Simulation summary

## UTl2GeS4 (P2/m, no. 10)
r2SCAN+rVV10 results
minimum uranium–sulfur bond distance d_min: 2.66 angstrom
minimum germanium–sulfur bond distance d_min: 2.71 angstrom
minimum thallium–sulfur bond distance d_min: 3.18 angstrom

## NpAuKS3 (Cmcm, no. 63)
r2SCAN+rVV10 results
energy separation to the next valence band of the same spin: 0.00 eV

## PuPbTl2Cl8 (P2/m, no. 10)
r2SCAN+rVV10 results
Pu magnetic moment: 3.86 μB

## ZnBa2Cl6 (P21/c, no. 14)
r2SCAN+rVV10 shifted to the HSE06 gap results
RI (long-wavelength limit): 1.78
ε∞: 3.18
refractive index n (λ = 589 nm): 1.81
birefringence Δn at long wavelengths: 0.018
birefringence Δn at 589 nm: 0.019
Abbe number (νd): 45

## CoNa5F8 (Cmmm, no. 65)
r2SCAN+U results
Bader partial charge averaged over Na sites: 0.90 e
Bader partial charge averaged over Co sites: 1.97 e
Bader partial charge averaged over F sites: -0.81 e

## V2ZrSr3O9 (C2, no. 5)
r2SCAN+U results
Pugh's ductility index (B/G): 1.67
longitudinal wave velocity: 7.41 km s⁻¹
vt: 4.28 km s⁻¹
Debye sound velocity vD: 4.75 km s⁻¹
ΘD: 611 K
theoretical minimum κL: 1.7 W/m-K

## PbTe (lead monotelluride) (P63/mmc, no. 194)
r2SCAN+rVV10 results
bulk elastic modulus: 44 GPa
lab value: PbTe (NaCl-type, Fm-3m): bulk modulus = 38.9 GPa (298 K, X-ray diffraction)

## Mn4CrTi3 (P4/mmm, no. 123)
r²SCAN results
CIE 1976 lightness: 72
a* coordinate in CIELAB color space: 3
colour coordinate b*: -2
chroma C*: 3

## Zr2Te4O11Cl2 (P-1, no. 2)
r2SCAN+rVV10 results
elastic tensor component C44: 22.1 GPa
elastic tensor component C55: 38.4 GPa
elastic tensor component C66: 30.0 GPa
elastic tensor component C14: 5.1 GPa
elastic tensor component C15: 8.0 GPa
elastic tensor component C16: -12.8 GPa

## In2AlF5 (Cmcm)
r2SCAN+rVV10 results
average volume per atom: 18.1 Å^3/atom

## V4MoCr3 (Pmmm)
r²SCAN results
heat of formation: 0.01 eV per atom

## AgCrY2C (P4/mmm, no. 123)
r²SCAN results
Vzz(Ag): 5.59 ×10²¹ V/m²
EFG asymmetry (Ag): 0.00
Vzz(C): -2.75 ×10²¹ V/m²
EFG asymmetry (C): 0.00

## GaLiSiF6 (P312, no. 149)
r²SCAN results
Ga 4s orbital occupancy per atom: 1.9
DOS-weighted average of E − E_VBM over occupied Ga 4s states: -1.04 eV
Ga 4p orbital occupancy per atom: 0.3
DOS-weighted average of E − E_VBM over occupied Ga 4p states: -4.39 eV
Si 3p orbital occupancy per atom: 0.7
DOS-weighted average of E − E_VBM over occupied Si 3p states: -6.10 eV

## Zn2Ni3Ta (P4/mmm, no. 123)
r²SCAN results
modulus of rigidity: 69.7 GPa
modulus of elasticity in tension: 186 GPa
lateral contraction ratio ν: 0.33
calculated density: 10.9 g/cm3
bulk modulus (K): 186 GPa
universal anisotropy: 2.0

## C18H16O2 (P21/c, no. 14)
r2SCAN + spin-orbit coupling results
SOC-induced valence-band spin splitting: 0.00 meV
spin-splitting parameter α of the valence band: 0.00 eV Å
spin-orbit-induced spin splitting in the conduction band: 0.00 meV
conduction-band spin-splitting constant α: 0.00 eV Å

## ZrBe13 (Fm-3c)
r²SCAN results
Im ε_inter at ħω = 3 eV: 16
Im ε_inter at ħω = 5 eV: 11

## La2RhIrB2N2 (P-4m2)
r²SCAN results
calculated VBM–CBM gap: 0.00 eV

## FeMn3 (I4/mmm, no. 139)
r²SCAN results
modulus of rigidity: 70.8 GPa
modulus of elasticity in tension: 172 GPa
lateral contraction ratio ν: 0.22
calculated density: 6.86 g/cm3
bulk modulus (K): 101 GPa
universal anisotropy: 1.2

## Ag2K2GeSe4 (Fddd, no. 70)
r2SCAN+rVV10 results
CBM effective mass: 0.24 m0

## YAu4Zn2 (I4/mmm)
r²SCAN results
average QTAIM atomic volume of Y: 14.7 Å3
average QTAIM atomic volume of Au: 21.7 Å3
average QTAIM atomic volume of Zn: 12.4 Å3

## MoAc2LiO6 (P21/c, no. 14)
r2SCAN+U results
electron density-of-states effective mass: 3.3 m0
electron effective density of states (Nc) at 300 K: 1.5e+20 per cm³
CB1–CB2 separation within the CBM spin channel: 0.00 eV
energy separation to the opposite-spin conduction band minimum: 0.44 eV
mh: 3.9 m0
m*_DOS,h: 2.5 m0

## AlHfY (P4/nmm, no. 129)
r²SCAN results
average volume per atom: 24.6 Å^3/atom

## Zr4Ni2N (Fd-3m)
r²SCAN results
elastic tensor component C11: 271 GPa
elastic tensor component C12: 97.4 GPa
elastic tensor component C44: 66.8 GPa

## Ag3AsS4 (silver tetrathioarsenate) (P-43n, no. 218)
r²SCAN results
splitting of the top two valence bands: 0.00 eV

## IrFeCuO6 (C2/c, no. 15), 193Ir Mössbauer resonance
r²SCAN results
chemical isomer shift of Ir relative to iridium metal: 0.65 mm/s

## Ag2BiSnTe4 (P2/m)
r2SCAN+rVV10 results
minimum silver–tellurium bond distance d_min: 2.96 angstrom
minimum tin–tellurium bond distance d_min: 3.09 angstrom
minimum bismuth–tellurium bond distance d_min: 3.12 angstrom

## Li7B18Cl (Amm2, no. 38)
r2SCAN shifted to the HSE06 gap results
a-axis refractive index at 589 nm: 2.71
nb(589 nm): 2.68
refractive index along the c axis at 589 nm: 2.68

## Zn2Tl3KF8 (P-3m1, no. 164)
r²SCAN results
average QTAIM atomic volume of K: 17.8 Å3
average QTAIM atomic volume of Tl: 30.9 Å3
average QTAIM atomic volume of Zn: 11.1 Å3
average QTAIM atomic volume of F: 16.3 Å3

## Ag2PdRhBa6 (P21/c, no. 14)
r²SCAN results
Bader partial charge averaged over Ba sites: 1.02 e
Bader partial charge averaged over Rh sites: -1.81 e
Bader partial charge averaged over Pd sites: -1.57 e
Bader partial charge averaged over Ag sites: -1.36 e

## K2MoO4 (C2/m)
r2SCAN shifted to the HSE06 gap results
direct absorption edge (α = 1 μm⁻¹): 6.03 eV
calculated optical absorption onset relative to Eg: 0.16 eV
direct absorption edge (α = 10 μm⁻¹): 6.13 eV
direct absorption coefficient at 589 nm: 0.00 per μm
ideal solar cell efficiency η (thickness L = 0.5 μm, direct absorption): 0.0 %

## IrCo3Fe4 (P4/mmm, no. 123)
r²SCAN results
absolute local spin moment on Fe including SOC: 3.16 μB
absolute local spin moment on Co including SOC: 1.99 μB
absolute local spin moment on Ir including SOC: 0.87 μB
net μ_spin (SOC): 18.74 μB per formula unit

## BiCs (P21/c, no. 14)
r2SCAN shifted to the HSE06 gap + spin-orbit coupling results
nb(589 nm): 1.77
principal index of refraction at λ = 589 nm with vibration direction 48° from c: 2.63
refractive index at 589 nm in a direction 24° from the a axis: 2.67